Simulation summary

Within r2SCAN meta-GGA, the (001) thorium dodecaboride surface (Fm-3m, cubic) (3.8 Å film) is found to have a work function φ of 4.98 eV.
Within DFT (PBEsol), the (0001) dhcp aluminum surface (11.8 Å film) is found to have a work function φ of 4.12 eV. As measured, Al (fcc, Fm-3m) has a work function of 4.19 eV.
Within r2SCAN meta-GGA, the (11-20) Cd3S2Se surface (P-3m1, trigonal) (5.8 Å film) is found to have a work function φ of 4.98 eV.
Within DFT-LDA, the (001) ScZn2 surface (I4_1/amd, tetragonal) (5.9 Å film) is found to have a work function φ of 3.42 eV.
Within DFT (PBEsol), the (010) surface of InSb (Pmmn) (17.5 Å film) is found to have a work function φ of 4.17 eV. Experimentally, InSb (zinc blende, F-43m) has a work function of 4.77 eV.
Within DFT-LDA, the (100) ordered PtGe0.5Si0.5 surface (Pmn2_1, orthorhombic) (3.6 Å film) (remark: doubtful) is found to have a work function φ of 5.04 eV.
the (110) rock-salt hafnium carbide surface (4.9 Å film) was studied in DFT (PBE), where its work function φ equals 3.53 eV. Measurements on HfC (Fm-3m) find a work function of 3.4 eV.
Within DFT (PBE), the (0001) Hf3Sb surface (P6_3/mmc, hexagonal) (7.7 Å film) is found to have a work function φ of 4.03 eV.